First-principles data

According to TASK, interstitial H near the Si3N4/Al0.25Ga0.75N interfaces on both polar faces (0.1 Å into the amorphous Si3N4 from interface 2, the N face, (000-1), of Al0.25Ga0.75N against Si3N4, bonded to 1 N at charge +1, bonded to 1 Si at charge -1) (remark: one site in one model; the same calculation in HSE06 missed its lab check) has an ε(+1/-1) − E_VBM, Al0.25Ga0.75N of 2.81 eV. According to hybrid DFT (HSE06), a vacant N site near the interface of SiO2 on both polar faces of Al0.25Ga0.75N (3.9 Å into the Al0.25Ga0.75N from interface 1, the metal face, (0001), of Al0.25Ga0.75N against SiO2, at a site bonded to 2 Al + 2 Ga) (remark: one site in one model; includes a wider rearrangement of the stack; this method missed its lab check) has an ε(+1/0) − E_VBM, Al0.25Ga0.75N of 3.25 eV, a conduction band minimum of Al0.25Ga0.75N minus the (+1/0) charge transition level of 0.47 eV, an Et − Ev (+1/0), a-SiO2 of 4.17 eV, a thermodynamic transition level (+1/0), energy below the conduction band minimum of amorphous SiO2 of 3.30 eV, an ε(0/-1) − E_VBM, Al0.25Ga0.75N of 3.42 eV and a conduction band minimum of Al0.25Ga0.75N minus the (0/-1) charge transition level of 0.30 eV.